Compound  Case  Functional  Remark  Result
wurtzite GaN with La on 16.7% of the cation sites  (0001) film at +1% biaxial strain, one quasi-random Ga40La8N48 cell, lowest unconstrained path found for polarization reversal in 48 formula units  HSE06 on r2SCAN+rVV10 geometries  -  calculated band gap E_g (at the transition state) 2.38 eV
clean Co(0001)  surface Co atom (bonded to 9 Co, and to C and N of the adsorbate; level with the adsorbate-free surface's top heavy atom) beside the adsorbed product of the step aniline → NHPh* + H* (aniline dissociates at a bond to H), adsorbate coverage of 1.19 per nm²  r2SCAN ΔSCF on r2SCAN+rVV10 geometries  its lab check passed, but had no case like this; the product may have lower forms; about the mean of a spin-split line  Co 2p3/2 binding energy shift relative to the substrate peak -0.07 eV; Co 2p3/2 CLS in the initial-state approximation, relative to the substrate peak -0.01 eV; screening component of the substrate-referenced cobalt 2p3/2 binding-energy shift -0.06 eV